Simulation summary

* 4H-SiC (P63mc), As on Si's site next to O on C's site, in its lowest form at each charge: HSE06 (remark: the pair may not be bound; not checked against measurements) lowest eigenvalue of the elastic dipole tensor in charge state +3, with the Fermi level at the VBM (positive for lattice expansion) -3.1 eV, middle eigenvalue of the elastic dipole tensor, charge state +3, E_F at the valence band maximum (positive for lattice expansion) 5.3 eV, largest principal elastic dipole component, q = +3, Fermi level referenced to and set at the VBM (positive sign for lattice dilation) 5.3 eV
* HfO2 (Pca21), interstitial Mo, in the lowest form on its migration path: r²SCAN (remark: a rival form or path lies close; not checked against measurements) lowest eigenvalue of the elastic dipole tensor in charge state +2, with the Fermi level at the VBM (positive for lattice expansion) 15.4 eV, middle eigenvalue of the elastic dipole tensor, charge state +2, E_F at the valence band maximum (positive for lattice expansion) 22.5 eV, largest principal elastic dipole component, q = +2, Fermi level referenced to and set at the VBM (positive sign for lattice dilation) 27.1 eV